Au$_2$AgZn [P4/mmm, tetragonal] by r2SCAN+SOC => D(E) averaged from about 0.2 eV below to about 0.2 eV above E$_F$ 0.262 states/eV per atom, mean magnitude of the group velocity on the Fermi surface 11.74 10⁵ m/s
Rh5Mg [Cmmm] by PBEsol => D(E) averaged from about 0.2 eV below to about 0.2 eV above E$_F$ 1.224 states/eV per atom
Cu$_2$HgTe$_2$ [Pmmn, orthorhombic] by r²SCAN (remark: doubtful) => D(E) averaged from about 0.2 eV below to about 0.2 eV above E$_F$ 0.389 states/eV per atom
Ti$_2$TaSn [Ama2, orthorhombic] by PBEsol => D(E) averaged from about 0.2 eV below to about 0.2 eV above E$_F$ 1.486 states/eV per atom, Voigt–Reuss–Hill shear modulus 37.19 GPa, VRH Young's modulus 102.6 GPa, Hill-averaged Poisson ratio 0.380, v$_L$ (polycrystal) 4.538 km s⁻¹, polycrystalline transverse sound velocity 1.999 km s⁻¹
CSi5 [Imm2] by LDA => D(E) averaged from about 0.2 eV below to about 0.2 eV above E$_F$ 0.066 states/eV per atom
Ti$_4$GaIn [P$\bar{6}$m2, hexagonal] by LAK => D(E) averaged from about 0.2 eV below to about 0.2 eV above E$_F$ 1.027 states/eV per atom
SrCu$_2$Cd [R$\bar{3}$m, rhombohedral] by HSE06 => D(E) averaged from about 0.2 eV below to about 0.2 eV above E$_F$ 0.385 states/eV per atom, mean magnitude of the group velocity on the Fermi surface 8.759 10⁵ m/s
MgHg$_2$SSe$_2$ [P3m1, trigonal] by LDA => D(E) averaged from about 0.2 eV below to about 0.2 eV above E$_F$ 0.413 states/eV per atom
BaMgPd$_2$Zn$_2$ [P$\bar{3}$m1, trigonal] by rSCAN => D(E) averaged from about 0.2 eV below to about 0.2 eV above E$_F$ 0.409 states/eV per atom
Heusler MnFe$_2$Si, biaxially strained by +1.6% in the (110) plane by HSE06 => D(E) averaged from about 0.2 eV below to about 0.2 eV above E$_F$ 0.328 states/eV per atom, degree of spin polarisation around E$_F$ -23.06 %, largest local magnetic moment (spin contribution) 3.734 Bohr magnetons
Pt$_5$Sn$_2$ [P4/mmm, tetragonal] by PBEsol => D(E) averaged from about 0.2 eV below to about 0.2 eV above E$_F$ 0.201 states/eV per atom, Voigt–Reuss–Hill shear modulus 68.28 GPa, VRH Young's modulus 183.8 GPa, C11 265.2 GPa, C12 164.1 GPa, C13 169.1 GPa
Sr$_2$Au [Fm$\bar{3}$m, cubic] by MS2 => D(E) averaged from about 0.2 eV below to about 0.2 eV above E$_F$ 1.050 states/eV per atom, mean magnitude of the group velocity on the Fermi surface 3.586 10⁵ m/s
BaPtZnIn [R3m, rhombohedral] by r²SCAN => D(E) averaged from about 0.2 eV below to about 0.2 eV above E$_F$ 0.433 states/eV per atom, mean magnitude of the group velocity on the Fermi surface 5.201 10⁵ m/s, polarization-averaged intraband plasma energy 3.977 eV, Drude ħω_p (ab-plane component) 4.645 eV, free-carrier plasma energy in the c direction 2.074 eV, direction-averaged ρλ 24.90 10⁻¹⁶ Ω m²
PtNbSe4 [P2/m] by vdW-DF-cx => D(E) averaged from about 0.2 eV below to about 0.2 eV above E$_F$ 0.607 states/eV per atom
VFeSb [P6$_3$/mmc, hexagonal], [1$\bar{1}$00] axis strained by +3%, remaining dimensions unchanged by WC => D(E) averaged from about 0.2 eV below to about 0.2 eV above E$_F$ 1.441 states/eV per atom
TaPt [Amm2, orthorhombic] by PBEsol => D(E) averaged from about 0.2 eV below to about 0.2 eV above E$_F$ 0.879 states/eV per atom, Voigt–Reuss–Hill shear modulus 84.25 GPa, VRH Young's modulus 227.2 GPa, Hill-averaged Poisson ratio 0.348, v$_L$ (polycrystal) 4.342 km s⁻¹, polycrystalline transverse sound velocity 2.094 km s⁻¹